Simulation summary

Sr2Ag3Sn2 [C2/m] by r²SCAN → CIELAB lightness 81, CIE a* -2, colour coordinate b* 5, CIELAB chroma C* 5
BaAu₃Al₄ [P4/mmm] by r²SCAN → CIELAB lightness 77, CIE a* 12, colour coordinate b* 7, CIELAB chroma C* 14
Sr₃Au₃Sn₂ [Cmcm] by r²SCAN → CIELAB lightness 77, CIE a* 0.00, colour coordinate b* 5, CIELAB chroma C* 5
La₄C₂Se [R-3m] by r²SCAN+rVV10 → CIELAB lightness 71, CIE a* -8, colour coordinate b* 12, CIELAB chroma C* 14
YCuGa₃ [I4mm] by r²SCAN → CIELAB lightness 83, CIE a* -2, colour coordinate b* 4, CIELAB chroma C* 5
Au₂GaBi [C2/m] by r²SCAN → CIELAB lightness 91, CIE a* -1, colour coordinate b* 1, CIELAB chroma C* 2
Ni₂BeSi₂ [P-3m1] by r²SCAN → CIELAB lightness 70, CIE a* 2, colour coordinate b* -6, CIELAB chroma C* 6
Sr3Al11 [Immm] by r²SCAN → CIELAB lightness 84, CIE a* 0.00, colour coordinate b* -2, CIELAB chroma C* 2
La2Mg3Zn3Ge3 [P-62m] by r²SCAN → CIELAB lightness 81, CIE a* -2, colour coordinate b* 4, CIELAB chroma C* 5
Hg₄TeSe₂S [I-42m] by r²SCAN+rVV10 → CIELAB lightness 66, CIE a* -3, colour coordinate b* 4, CIELAB chroma C* 5
LaSc2Zn6 [P6/mmm] by r²SCAN → CIELAB lightness 78, CIE a* 4, colour coordinate b* 1, CIELAB chroma C* 4
Y3Zn4Ga4 [Immm] by r²SCAN → CIELAB lightness 79, CIE a* 1, colour coordinate b* -3, CIELAB chroma C* 3
MoCoZn [I4mm] by r²SCAN → CIELAB lightness 81, CIE a* 0.00, colour coordinate b* 1, CIELAB chroma C* 1
Ta2Co2RuIrZn2 [P-4m2] by r²SCAN → CIELAB lightness 76, CIE a* -2, colour coordinate b* 1, CIELAB chroma C* 2
MnFe₃ [P-6m2] by r²SCAN → CIELAB lightness 79, CIE a* 0.00, colour coordinate b* 0.00, CIELAB chroma C* 0.00
Ba₂Pt₂Ge [C2/c] by r²SCAN → CIELAB lightness 76, CIE a* -2, colour coordinate b* 7, CIELAB chroma C* 8